Computed values

r2SCAN+rVV10 predicts that hexagonal Ru(10-11) on orthorhombic Ag3Sn(100) has a work of separation of 3.21 J m⁻², a shortest film–substrate distance of 2.63 angstrom and a V_CPD of 0.409 eV.

r2SCAN meta-GGA gives InAlAs2(110) with a Ru overlayer an interfacial energy γ of 1.06 J m⁻².